Simulation summary

Calculations on a (3 1 1)-oriented surface of spinel CdCo₂O₄ (ISPIN = 1) with r2SCAN+U yield a surface energy per unit area of 1.78 J m⁻².
Calculations on Mn3PdS6 (C2/m) with DFT (r2SCAN) yield a mean sound velocity (Debye average) of 2.72 km s⁻¹, a max. P-wave velocity V_P over all directions of 6.25 km s⁻¹, a minimum sound velocity over all directions of 1.42 km s⁻¹, a polycrystalline acoustic impedance of 21.1 MRayl and a minimum lattice thermal conductivity at room temperature (Cahill model) of 0.73 W/m·K.